Calculated properties

* MgTa3 (P4/mmm, No. 123), on the lattice of Ta3In: GAM calculated bandgap energy 0.00 eV
* In2SeBr4 (I4/mmm, No. 139): LAK calculated bandgap energy 1.36 eV
* ordered Mg0.5Hg0.5S (I-42d, No. 122): MS2 direction-averaged hole mass mh (harmonic mean) 0.567 mₑ
* TaPO5 (P4/nmm, No. 129): SevenNet-0 (machine-learned potential) E_form -2.61 eV atom⁻¹
* Rh3AsP (I2_12_12_1, No. 24): hybrid DFT (HSE06) (remark: doubtful: the cell and its end members may not have kept one structure) enthalpy of mixing ΔH_mix from the P-4m2 end members Rh3P2 and Rh3As2 3.430 meV/atom
* NiAs-type SnCu (P63/mmc), -1.2% biaxial strain in the (10-10) plane: DFT-PBEsol lowest zone-center optical phonon frequency (negative if imaginary) 117.4 cm^-1
* Al2Ti (P6_222, No. 180): DFT-PBEsol density of electronic states g(E) within roughly 0.2 eV on either side of the Fermi level 1.254 states/eV per atom
* ordered Mg0.25Zn0.75O (P-4m2, No. 115): revTPSS E_form -1.68 eV atom⁻¹